PdNiGe2Si2 [R-3m], on the lattice of CoNiGe2Si2
functional: HISS
density of states N(E) averaged over approximately E_F ± 0.2 eV: 0.234 states/eV per atom

Ru₂Nb [Fd-3m]
functional: DFT (r2SCAN)
density of states N(E) averaged over approximately E_F ± 0.2 eV: 1.177 states/eV per atom

AgNi2VS4 [P-42m], +1.2% uniaxial strain along [110]
functional: optB86b-vdW
density of states N(E) averaged over approximately E_F ± 0.2 eV: 0.791 states/eV per atom
spin polarization near the Fermi level: -50.63 %
highest spin moment of any atom: 0.533 Bohr magnetons

Pt₂La₂O₃N [Fmmm]
functional: DFT (PBEsol)
density of states N(E) averaged over approximately E_F ± 0.2 eV: 0.301 states/eV per atom
G_Hill: 55.07 GPa
VRH Young's modulus: 148.3 GPa
Voigt-Reuss-Hill Poisson ratio ν_VRH: 0.346
polycrystalline P-wave velocity: 4.684 km s⁻¹
speed of sound (shear waves, polycrystal): 2.271 km s⁻¹

Ni6SiAs [P4/mmm], on the lattice of Ni6SiSb
functional: DFT (r2SCAN)
remark: doubtful: the average over energy may be far from the value at the Fermi level itself, and can even change the other way
density of states N(E) averaged over approximately E_F ± 0.2 eV: 0.681 states/eV per atom

Zr₃NbC₂N₂ [Cmmm], with the lattice vectors of HfZr₃C₂N₂
functional: AM05
density of states N(E) averaged over approximately E_F ± 0.2 eV: 0.326 states/eV per atom

Rh₂GeSb [Pmc2₁]
functional: TPSS
density of states N(E) averaged over approximately E_F ± 0.2 eV: 0.179 states/eV per atom

GaIn₃As₂Sb₂ [C2/m]
functional: r2SCAN+SOC
density of states N(E) averaged over approximately E_F ± 0.2 eV: 0.483 states/eV per atom

SnPtY [P6₃mc]
functional: HISS+SOC
density of states N(E) averaged over approximately E_F ± 0.2 eV: 0.586 states/eV per atom

L10 IrTa
functional: DFT (r2SCAN)
density of states N(E) averaged over approximately E_F ± 0.2 eV: 0.698 states/eV per atom
mean magnitude of the group velocity on the Fermi surface: 6.709 10⁵ m/s
ħω_p (directional average): 7.640 eV
ħω_p,ab: 7.654 eV
Drude plasma frequency for light polarized along c: 7.611 eV
⟨ρλ⟩ (orientational average): 6.452 10⁻¹⁶ Ω m²

Zn₄Sc₃Si₂ [P-62m]
functional: HSE12s
density of states N(E) averaged over approximately E_F ± 0.2 eV: 0.306 states/eV per atom

AuCd-type PtNb
functional: r2SCAN+SOC
density of states N(E) averaged over approximately E_F ± 0.2 eV: 0.820 states/eV per atom
mean magnitude of the group velocity on the Fermi surface: 4.072 10⁵ m/s

WTi₂HfN₄ [Pmm2]
functional: DFT (PBEsol)
density of states N(E) averaged over approximately E_F ± 0.2 eV: 0.408 states/eV per atom
G_Hill: 179.3 GPa
VRH Young's modulus: 452.5 GPa
Voigt-Reuss-Hill Poisson ratio ν_VRH: 0.262
polycrystalline P-wave velocity: 7.197 km s⁻¹
speed of sound (shear waves, polycrystal): 4.087 km s⁻¹

BiIn₂S [R-3m]
functional: DFT (r2SCAN)
remark: doubtful: it relaxed to a cell whose proportions differ from the given one's by over 8%
density of states N(E) averaged over approximately E_F ± 0.2 eV: 0.428 states/eV per atom
mean magnitude of the group velocity on the Fermi surface: 8.053 10⁵ m/s
G_Hill: 15.07 GPa
VRH Young's modulus: 41.35 GPa
C11: 70.38 GPa
C12: 47.22 GPa

rocksalt ScN [Fm-3m]
functional: TPSS
density of states N(E) averaged over approximately E_F ± 0.2 eV: 0.020 states/eV per atom

Mo₅Nb₂W [I4/mmm]
functional: r2SCAN+SOC
density of states N(E) averaged over approximately E_F ± 0.2 eV: 0.452 states/eV per atom

SrCaF₂ [R-3m]
functional: DFT (r2SCAN)
density of states N(E) averaged over approximately E_F ± 0.2 eV: 0.422 states/eV per atom
mean magnitude of the group velocity on the Fermi surface: 2.309 10⁵ m/s

VTi₃Si₂ [Cmmm]
functional: hybrid DFT (HSE06)
density of states N(E) averaged over approximately E_F ± 0.2 eV: 0.556 states/eV per atom

PtMgSi [P4/nmm]
functional: M06-SX
density of states N(E) averaged over approximately E_F ± 0.2 eV: 0.339 states/eV per atom

Nb₃N₂ [R-3c]
functional: LDA (VWN)
density of states N(E) averaged over approximately E_F ± 0.2 eV: 0.524 states/eV per atom

Ca2RhSi [Amm2]
functional: OFR2
density of states N(E) averaged over approximately E_F ± 0.2 eV: 0.514 states/eV per atom
mean magnitude of the group velocity on the Fermi surface: 3.990 10⁵ m/s

AlZnPd₂ [P4/mmm]
functional: DFT (r2SCAN)
density of states N(E) averaged over approximately E_F ± 0.2 eV: 0.343 states/eV per atom
mean magnitude of the group velocity on the Fermi surface: 8.563 10⁵ m/s
ħω_p (directional average): 7.484 eV
ħω_p,ab: 7.373 eV
Drude plasma frequency for light polarized along c: 7.702 eV
⟨ρλ⟩ (orientational average): 8.435 10⁻¹⁶ Ω m²

LaSrSi₂ [Cmcm]
functional: HISS
density of states N(E) averaged over approximately E_F ± 0.2 eV: 0.484 states/eV per atom

Y₂SrP [R-3m]
functional: optB88-vdW
density of states N(E) averaged over approximately E_F ± 0.2 eV: 1.062 states/eV per atom
mean magnitude of the group velocity on the Fermi surface: 2.217 10⁵ m/s

Al₃CoTa₂ [R-3m]
functional: r2SCAN+rVV10
density of states N(E) averaged over approximately E_F ± 0.2 eV: 0.751 states/eV per atom

CuNiSr₂Sb₂ [P-6m2], biaxially strained by -2.4% in the (0001) plane
functional: TASK
density of states N(E) averaged over approximately E_F ± 0.2 eV: 0.378 states/eV per atom

FeMn₂Ti₃ [P4/mmm], (001) in-plane biaxial strain of +3%, no out-of-plane cell relaxation
functional: DFT (LDA)
density of states N(E) averaged over approximately E_F ± 0.2 eV: 0.988 states/eV per atom
spin polarization near the Fermi level: -14.95 %
highest spin moment of any atom: 0.520 Bohr magnetons

Y3Au2Ga [P4/mmm], -0.75% uniaxial strain along [100]
functional: DFT (PBEsol)
density of states N(E) averaged over approximately E_F ± 0.2 eV: 0.580 states/eV per atom
strain-induced change in total energy: 0.235 meV per atom
uniaxial normal stress (compression negative): -0.617 GPa

L12 Ni₃V
functional: r2SCAN+SOC
density of states N(E) averaged over approximately E_F ± 0.2 eV: 1.024 states/eV per atom
highest spin moment of any atom: 1.134 Bohr magnetons
largest absolute orbital contribution to an atom's magnetic moment: 0.015 Bohr magnetons

CuRuTi₂ [P4/mmm]
functional: DFT (PBEsol)
density of states N(E) averaged over approximately E_F ± 0.2 eV: 0.939 states/eV per atom
mean magnitude of the group velocity on the Fermi surface: 3.061 10⁵ m/s
G_Hill: 54.01 GPa
VRH Young's modulus: 147.8 GPa
ħω_p (directional average): 4.598 eV
ħω_p,ab: 4.391 eV

Ga5N4As [Imm2]
functional: DFT (r2SCAN)
density of states N(E) averaged over approximately E_F ± 0.2 eV: 0.049 states/eV per atom

Y₃LaSb₂Se₂ [Pm], biaxially strained by -1.5% in the (100) plane
functional: vdW-DF-cx
density of states N(E) averaged over approximately E_F ± 0.2 eV: 0.406 states/eV per atom
strain-induced change in total energy: 3.783 meV per atom
average in-plane stress (tensile positive): -1.489 GPa